Crystal & Symmetry & System & Theory & Quadrupole coupling eQVzz/h of ¹¹⁵In [MHz] & Net spin on the atom (in its Voronoi cell) [electrons] \\
\hline
bixbyite In2O3 & Ia-3 & Os on In's site, charge +2, spin 3/2, on the In site with 6 O at a mean 2.18 Å, about S6 symmetry, nucleus: In with 6 O at 2.10 to 2.33 Å, 3.37 Å from the atom with the most spin, mean of 6 alike & DD-PBE0 on HSE06 geometries & 178 & 0.012 \\